Relaxed structures from a DFT study of MoBr adsorbed on Si-terminated hexagonal MoSi2(10-11)

They can include metastable forms and reference structures, such as a clean host or a free molecule. Learned potentials proposed many of the starting structures, and made any amorphous part.

A slab (BrMo19Si42), relaxed in rev-vdW-DF2 with the first 27 atoms held:
62
Lattice="10.3614 0 0 -1.1248 10.3002 0 0 0 22.5" pbc="T T F"
Si 4.466 0.665 6
Si 9.451 2.389 6.018
Si 7.545 4.098 6
Si 2.169 5.822 6.018
Si 0.262 7.532 6
Si 5.248 9.255 6.018
Si 1.502 1.751 6.596
Si 4.58 5.184 6.596
Si 7.659 8.617 6.596
Si 7.383 1.099 7.139
Mo 5.476 2.832 7.148
Si 0.1 4.532 7.139
Mo 8.555 6.265 7.148
Si 3.179 7.965 7.139
Mo 1.273 9.699 7.148
Mo 9.818 0.487 7.717
Mo 2.536 3.92 7.717
Mo 5.614 7.354 7.717
Si 3.408 1.566 8.296
Mo 8.417 3.292 8.287
Si 6.487 4.999 8.296
Mo 1.134 6.726 8.287
Si -0.796 8.433 8.296
Mo 4.213 10.159 8.287
Si 0.491 2.657 8.839
Si 3.57 6.09 8.839
Si 6.649 9.524 8.839
Si 1.394 0.372 9.371
Si 6.366 2.106 9.436
Si 4.465 3.811 9.372
Si 9.42 5.531 9.426
Si 7.55 7.243 9.375
Si 2.168 8.969 9.409
Si 8.779 1.495 10.116
Si 1.468 4.916 10.102
Si 4.576 8.336 10.069
Mo 2.322 2.557 10.498
Mo 5.438 5.991 10.459
Mo 8.502 9.435 10.484
Si 4.294 0.834 10.571
Si 7.352 4.254 10.614
Si 0.075 7.703 10.59
Mo 6.725 0.156 11.174
Mo 2.51 7.057 11.156
Mo 9.764 3.614 11.28
Mo 5.235 3.076 11.608
Mo 8.335 6.511 11.631
Mo 1.106 9.864 11.579
Si 6.482 8.152 11.828
Si 0.445 1.206 11.896
Si 3.335 4.695 11.855
Si 3.496 9.251 12.214
Si 0.389 5.88 12.253
Si 7.53 2.366 12.356
Si 3.3 1.659 12.792
Si 6.3 5.186 12.823
Si 4.52 6.824 12.802
Si 9.385 8.649 12.825
Si 8.786 0.164 12.875
Si 1.525 3.378 12.929
Mo 9.589 2.49 13.621
Br 9.286 3.242 15.909

A slab (BrMo19Si42), relaxed in rev-vdW-DF2 with the first 27 atoms held:
62
Lattice="10.3614 0 0 -1.1248 10.3002 0 0 0 22.5" pbc="T T F"
Si 4.466 0.665 6
Si 9.451 2.389 6.018
Si 7.545 4.098 6
Si 2.169 5.822 6.018
Si 0.262 7.532 6
Si 5.248 9.255 6.018
Si 1.502 1.751 6.596
Si 4.58 5.184 6.596
Si 7.659 8.617 6.596
Si 7.383 1.099 7.139
Mo 5.476 2.832 7.148
Si 0.1 4.532 7.139
Mo 8.555 6.265 7.148
Si 3.179 7.965 7.139
Mo 1.273 9.699 7.148
Mo 9.818 0.487 7.717
Mo 2.536 3.92 7.717
Mo 5.614 7.354 7.717
Si 3.408 1.566 8.296
Mo 8.417 3.292 8.287
Si 6.487 4.999 8.296
Mo 1.134 6.726 8.287
Si -0.796 8.433 8.296
Mo 4.213 10.159 8.287
Si 0.491 2.657 8.839
Si 3.57 6.09 8.839
Si 6.649 9.524 8.839
Si 1.384 0.372 9.37
Si 6.366 2.095 9.398
Si 4.471 3.814 9.378
Si 9.468 5.524 9.41
Si 7.558 7.222 9.379
Si 2.142 8.964 9.423
Si 8.776 1.476 10.07
Si 1.503 4.913 10.082
Si 4.529 8.341 10.078
Mo 2.337 2.553 10.482
Mo 5.477 6.004 10.549
Mo 8.495 9.402 10.483
Si 4.246 0.805 10.556
Si 7.367 4.24 10.551
Si 0.083 7.687 10.602
Mo 6.685 0.24 11.152
Mo 9.786 3.625 11.17
Mo 2.524 7.052 11.198
Mo 5.24 2.982 11.595
Si 6.464 8.265 11.645
Mo 1.044 9.906 11.606
Mo 8.357 6.461 11.662
Si 0.314 1.268 11.855
Si 3.34 4.647 11.853
Si 7.695 2.399 12.224
Si 0.392 5.826 12.247
Si 3.427 9.345 12.279
Si 8.76 0.011 12.847
Si 3.18 1.701 12.817
Si 1.487 3.448 12.874
Si 6.14 4.776 12.899
Si 4.363 6.967 12.889
Si 9.383 8.618 12.851
Mo 6.642 6.916 13.641
Br 7.334 7.267 15.928

A slab (BrMo19Si42), relaxed in rev-vdW-DF2 with the first 27 atoms held:
62
Lattice="10.3614 0 0 -1.1248 10.3002 0 0 0 22.5" pbc="T T F"
Si 4.466 0.665 6
Si 9.451 2.389 6.018
Si 7.545 4.098 6
Si 2.169 5.822 6.018
Si 0.262 7.532 6
Si 5.248 9.255 6.018
Si 1.502 1.751 6.596
Si 4.58 5.184 6.596
Si 7.659 8.617 6.596
Si 7.383 1.099 7.139
Mo 5.476 2.832 7.148
Si 0.1 4.532 7.139
Mo 8.555 6.265 7.148
Si 3.179 7.965 7.139
Mo 1.273 9.699 7.148
Mo 9.818 0.487 7.717
Mo 2.536 3.92 7.717
Mo 5.614 7.354 7.717
Si 3.408 1.566 8.296
Mo 8.417 3.292 8.287
Si 6.487 4.999 8.296
Mo 1.134 6.726 8.287
Si -0.796 8.433 8.296
Mo 4.213 10.159 8.287
Si 0.491 2.657 8.839
Si 3.57 6.09 8.839
Si 6.649 9.524 8.839
Si 1.392 0.376 9.375
Si 6.371 2.102 9.409
Si 4.473 3.805 9.371
Si 9.445 5.54 9.436
Si 7.544 7.244 9.372
Si 2.138 8.964 9.426
Si 8.78 1.47 10.069
Si 1.496 4.928 10.116
Si 4.546 8.349 10.102
Mo 2.344 2.568 10.484
Mo 5.401 5.991 10.498
Mo 8.517 9.424 10.459
Si 4.279 0.835 10.59
Si 7.373 4.267 10.571
Si 0.07 7.687 10.613
Mo 6.714 0.19 11.157
Mo 9.803 3.59 11.174
Mo 2.482 7.047 11.279
Mo 5.31 2.998 11.579
Mo 8.314 6.509 11.609
Mo 1.053 9.944 11.631
Si 0.324 1.285 11.827
Si 3.524 4.64 11.895
Si 6.414 8.128 11.854
Si 7.699 2.384 12.214
Si 3.468 9.311 12.253
Si 0.249 5.801 12.355
Si 3.228 1.782 12.825
Si 6.379 5.093 12.792
Si 9.379 8.62 12.823
Si 7.598 10.257 12.802
Si 1.503 3.596 12.874
Si 4.599 6.811 12.928
Mo 2.307 5.919 13.623
Br 2.009 6.646 15.92

A slab (BrMo19Si42), relaxed in rev-vdW-DF2 with the first 27 atoms held:
62
Lattice="10.3614 0 0 -1.1248 10.3002 0 0 0 22.5" pbc="T T F"
Si 4.466 0.665 6
Si 9.451 2.389 6.018
Si 7.545 4.098 6
Si 2.169 5.822 6.018
Si 0.262 7.532 6
Si 5.248 9.255 6.018
Si 1.502 1.751 6.596
Si 4.58 5.184 6.596
Si 7.659 8.617 6.596
Si 7.383 1.099 7.139
Mo 5.476 2.832 7.148
Si 0.1 4.532 7.139
Mo 8.555 6.265 7.148
Si 3.179 7.965 7.139
Mo 1.273 9.699 7.148
Mo 9.818 0.487 7.717
Mo 2.536 3.92 7.717
Mo 5.614 7.354 7.717
Si 3.408 1.566 8.296
Mo 8.417 3.292 8.287
Si 6.487 4.999 8.296
Mo 1.134 6.726 8.287
Si -0.796 8.433 8.296
Mo 4.213 10.159 8.287
Si 0.491 2.657 8.839
Si 3.57 6.09 8.839
Si 6.649 9.524 8.839
Si 1.392 0.381 9.379
Si 6.389 2.091 9.41
Si 4.48 3.789 9.378
Si 9.424 5.531 9.423
Si 7.541 7.239 9.371
Si 2.162 8.962 9.398
Si 8.785 1.48 10.082
Si 1.449 4.908 10.078
Si 4.572 8.343 10.07
Mo 2.398 2.571 10.549
Mo 5.416 5.969 10.483
Mo 8.495 9.42 10.482
Si 4.287 0.806 10.551
Si 7.365 4.253 10.602
Si 0.042 7.672 10.556
Mo 6.707 0.191 11.17
Mo 9.806 3.619 11.198
Mo 2.481 7.106 11.151
Si 3.384 4.832 11.644
Mo 8.326 6.472 11.606
Mo 1.036 9.849 11.596
Mo 5.278 3.027 11.663
Si 0.261 1.214 11.854
Si 6.471 8.134 11.854
Si 7.674 2.393 12.248
Si 3.491 9.265 12.224
Si 0.348 5.911 12.278
Si 4.556 6.878 12.847
Si 9.338 8.569 12.816
Si 8.769 0.015 12.873
Si 3.062 1.343 12.898
Si 1.282 3.533 12.889
Si 6.302 5.183 12.851
Mo 3.561 3.485 13.641
Br 4.242 3.84 15.932
